orthorhombic CS2 [No. 64], external pressure of 1.5 GPa / LDA / hole mass (harmonic mean over directions): 0.772 m_e
orthorhombic Li2CaPH [No. 63], using the Li2SrPH cell parameters / r²SCAN+rVV10 (remark: doubtful) / hole mass (harmonic mean over directions): 0.477 m_e
tetragonal Li2BaSiO4 [No. 121], -2% (100) biaxial strain / HSE06 (remark: doubtful) / hole mass (harmonic mean over directions): 1.138 m_e
zircon-type LuVO4, under uniaxial strain of +1% in the [110] direction, other dimensions fixed / r²SCAN (remark: doubtful) / hole mass (harmonic mean over directions): 6.376 m_e
rutile-type NiF2 / PBEsol+U (remark: not the ground state) / hole mass (harmonic mean over directions): 2.029 m_e / largest spin moment on one atom: 1.787 μB [measured: ordered moment = 2 μB (tetragonal, for Ni, 23 K)]
triclinic C10H6Te2 [No. 2], external pressure of 0.5 GPa / r²SCAN+D3(BJ) / hole mass (harmonic mean over directions): 1.554 m_e
monoclinic C7H6N2 [No. 4], external pressure of 2 GPa / HSE06+D3 (remark: doubtful) / hole mass (harmonic mean over directions): 4.780 m_e
orthorhombic bismuth tungsten oxide (Bi2WO6) [No. 41], -1% (100) biaxial strain / HSE06 (remark: doubtful) / hole mass (harmonic mean over directions): 5.769 m_e
trigonal Ga5Al3Se5S3 [No. 156], external pressure of 3 GPa / TASK / hole mass (harmonic mean over directions): 0.608 m_e
Ga4Al3N2As5 [Imm2] / TASK (remark: doubtful) / hole mass (harmonic mean over directions): 0.238 m_e
trigonal InAl5As3Sb3 [No. 156] / PBEsol / hole mass (harmonic mean over directions): 0.167 m_e / shear modulus (Hill average): 30.99 GPa / Young's modulus (Hill average): 79.07 GPa / elastic constant C11: 105.0 GPa / elastic constant C12: 37.40 GPa
rhombohedral magnesium tin oxide (MgSnO3) [No. 155] / PBEsol+D3(BJ) / hole mass (harmonic mean over directions): 2.034 m_e
tetragonal TiGeO4 [No. 82], +0.75% (001) biaxial strain / r²SCAN (remark: doubtful) / hole mass (harmonic mean over directions): 3.305 m_e
ZnTiF6 [Fm-3m] / r²SCAN (remark: doubtful) / hole mass (harmonic mean over directions): 1.237 m_e
orthorhombic C2H6Br5SeTa [No. 36], +1.6% biaxial strain in (100), no Poisson relaxation / r²SCAN+rVV10 / hole mass (harmonic mean over directions): 2.849 m_e / energy relative to the unstrained cell: 0.710 meV/atom / mean in-plane stress, positive in tension: 0.350 GPa
tetragonal lead calcium tin oxide (PbCaSn2O6) [No. 123] / mBJ (remark: doubtful) / hole mass (harmonic mean over directions): 1.520 m_e
orthorhombic lanthanum indium mercury telluride (LaInHgTe3) [No. 63] / BEEF-vdW / hole mass (harmonic mean over directions): 0.355 m_e
monoclinic C4H6 [No. 12] / HSE06+D3(BJ) (remark: doubtful) / hole mass (harmonic mean over directions): 1.299 m_e
CaB2O4 [I4/m] / PBEsol / hole mass (harmonic mean over directions): 1.734 m_e / shear modulus (Hill average): 47.87 GPa / Young's modulus (Hill average): 116.1 GPa / elastic constant C11: 139.6 GPa / elastic constant C12: 22.47 GPa
hexagonal LiO [No. 194], -3% (10-10) biaxial strain / PBEsol (remark: doubtful) / hole mass (harmonic mean over directions): 1.883 m_e
monoclinic C10H4Cl2N4Te4 [No. 14] / r²SCAN+D3(BJ) / hole mass (harmonic mean over directions): 1.169 m_e
BiGaTeO6 [P312] / MS2 / hole mass (harmonic mean over directions): 0.567 m_e
tetragonal Pb2CuInO3S [No. 129] / PBEsol (remark: doubtful: the gap is so narrow that the bands may be inverted) / hole mass (harmonic mean over directions): 1.980 m_e
NaNCO [Cmcm], at 8 GPa / LDA (remark: doubtful) / hole mass (harmonic mean over directions): 3.550 m_e